With GGA-PBEsol, we obtain for In2Al3P4Sb (Cm) a formation energy per atom of -0.33 eV per atom.